DFT results

rock-salt InTe was studied in GGA-PBE, where its N(E) within ~0.2 eV of EF equals 0.494 states/eV per atom and its average vF equals 9.438 10⁵ m/s.

Within GGA-PBE, tetragonal Zr₂Mo₂CN (space group I4̄m2, No. 119) is found to have a N(E) within ~0.2 eV of EF of 0.784 states/eV per atom.

Within BLYP, trigonal TaMoCN (space group P3m1, No. 156) is found to have a N(E) within ~0.2 eV of EF of 0.309 states/eV per atom.

AlB2-type HfB2 (space group P6/mmm) was studied in GGA-PBE, where its N(E) within ~0.2 eV of EF equals 0.093 states/eV per atom.

Within r2SCAN+rVV10, cubic Pb (space group Fm3̄m, No. 225) (under 4 GPa) is found to have a N(E) within ~0.2 eV of EF of 0.447 states/eV per atom and an average vF of 15.79 10⁵ m/s.

tetragonal SnCu₂ (space group I4/mmm, No. 139) was studied in GGA-PBE, where its N(E) within ~0.2 eV of EF equals 0.272 states/eV per atom and its average vF equals 10.96 10⁵ m/s.

tetragonal Hf₂Ge (space group I4/mcm, No. 140) (under 3 GPa) was studied in GGA-PBEsol, where its N(E) within ~0.2 eV of EF equals 0.386 states/eV per atom, its direction-averaged ωp equals 3.874 eV, its free-carrier plasma energy in the ab plane equals 2.972 eV, its c-axis Drude plasma frequency equals 5.230 eV, its ρ0λ averaged over transport directions equals 17.30 10⁻¹⁶ Ω m² and its product of resistivity and electron mean free path in the ab plane equals 26.84 10⁻¹⁶ Ω m².

Within r²SCAN, tetragonal AlCu (space group P4/mmm, No. 123) is found to have a N(E) within ~0.2 eV of EF of 0.271 states/eV per atom, a direction-averaged ωp of 7.712 eV, a free-carrier plasma energy in the ab plane of 7.187 eV, a c-axis Drude plasma frequency of 8.666 eV, a ρ0λ averaged over transport directions of 9.152 10⁻¹⁶ Ω m² and a product of resistivity and electron mean free path in the ab plane of 10.43 10⁻¹⁶ Ω m².

L12 NbRh₃ was studied in GGA-PBE, where its N(E) within ~0.2 eV of EF equals 0.602 states/eV per atom, its average vF equals 5.032 10⁵ m/s, its G_VRH equals 146.3 GPa, its Hill-averaged Young's modulus equals 367.3 GPa, its stiffness matrix element C11 equals 394.9 GPa and its stiffness matrix element C12 equals 177.9 GPa.

Within r²SCAN, CrB-type NbB (space group Cmcm, No. 63) is found to have a N(E) within ~0.2 eV of EF of 0.230 states/eV per atom, an average vF of 5.875 10⁵ m/s, a direction-averaged ωp of 4.928 eV and a ρ0λ averaged over transport directions of 14.12 10⁻¹⁶ Ω m².

Within revPBE, AlB2-type ScB₂ (space group P6/mmm, No. 191) is found to have a N(E) within ~0.2 eV of EF of 0.303 states/eV per atom and an average vF of 6.036 10⁵ m/s.

Within PW91, trigonal Hf₂TiCN₂ (space group P3m1, No. 156) is found to have a N(E) within ~0.2 eV of EF of 0.302 states/eV per atom.

Within GGA-PBE, WNb (space group Pm-3m) (on the lattice of WMo) is found to have a N(E) within ~0.2 eV of EF of 0.527 states/eV per atom and an average vF of 9.048 10⁵ m/s.

tetragonal Sc₂BC₂ (space group I4/mmm, No. 139) was studied in r²SCAN, where its N(E) within ~0.2 eV of EF equals 0.339 states/eV per atom, its direction-averaged ωp equals 3.933 eV, its free-carrier plasma energy in the ab plane equals 2.987 eV, its c-axis Drude plasma frequency equals 5.345 eV, its ρ0λ averaged over transport directions equals 15.73 10⁻¹⁶ Ω m² and its product of resistivity and electron mean free path in the ab plane equals 20.82 10⁻¹⁶ Ω m².

Within GFN1-xTB (tight binding), trigonal ordered Sn₀.₁₂₅Si₀.₈₇₅ (space group P3m1, No. 156) (lattice fixed to that of GeSi₇) is found to have a N(E) within ~0.2 eV of EF of 0.094 states/eV per atom.

Within r²SCAN, L10 TiAl (under 20 GPa) is found to have a N(E) within ~0.2 eV of EF of 0.736 states/eV per atom, an average vF of 4.363 10⁵ m/s, a direction-averaged ωp of 5.488 eV, a free-carrier plasma energy in the ab plane of 5.667 eV, a c-axis Drude plasma frequency of 5.109 eV and a ρ0λ averaged over transport directions of 8.091 10⁻¹⁶ Ω m².

white tin (Sn) (under 3 GPa) was studied in LDA, where its N(E) within ~0.2 eV of EF equals 0.435 states/eV per atom, its average vF equals 13.52 10⁵ m/s, its direction-averaged ωp equals 9.495 eV, its free-carrier plasma energy in the ab plane equals 9.754 eV, its c-axis Drude plasma frequency equals 8.954 eV and its ρ0λ averaged over transport directions equals 8.019 10⁻¹⁶ Ω m².

trigonal Ru₂Ir (space group P3̄m1, No. 164) was studied in GGA-PBEsol, where its N(E) within ~0.2 eV of EF equals 0.920 states/eV per atom, its average vF equals 6.023 10⁵ m/s, its G_VRH equals 239.6 GPa, its Hill-averaged Young's modulus equals 588.1 GPa, its stiffness matrix element C11 equals 716.3 GPa and its stiffness matrix element C12 equals 204.4 GPa.

Within LDA, HfZrTi2N4 (space group P4/mmm) is found to have a N(E) within ~0.2 eV of EF of 0.397 states/eV per atom.

kotulskite (PdTe) (space group P63/mmc) (-3.6% uniaxial strain along [0001]) was studied in PBE+SOC, where its N(E) within ~0.2 eV of EF equals 0.517 states/eV per atom and its average vF equals 5.681 10⁵ m/s.

trigonal Zr₂CP (space group P3̄m1, No. 164) was studied in GGA-PBEsol, where its N(E) within ~0.2 eV of EF equals 0.585 states/eV per atom, its average vF equals 3.184 10⁵ m/s, its G_VRH equals 69.24 GPa, its Hill-averaged Young's modulus equals 183.7 GPa, its stiffness matrix element C11 equals 297.1 GPa and its stiffness matrix element C12 equals 107.5 GPa.

tetragonal IrPtNiAl₃ (space group P4mm, No. 99) was studied in GGA-PBE, where its N(E) within ~0.2 eV of EF equals 0.313 states/eV per atom.

Within GGA-PBEsol, C15 CaPt₂ is found to have a N(E) within ~0.2 eV of EF of 0.709 states/eV per atom, a direction-averaged ωp of 4.813 eV and a ρ0λ averaged over transport directions of 10.81 10⁻¹⁶ Ω m².

WC-type ZrTe was studied in GGA-PBE (remark: doubtful), where its N(E) within ~0.2 eV of EF equals 0.163 states/eV per atom.